Computed values

Compound; Symmetry; Functional; Cell volume per atom [Å^3/atom]
KNbSe3; #160; SevenNet-0 (machine-learned potential); 28.3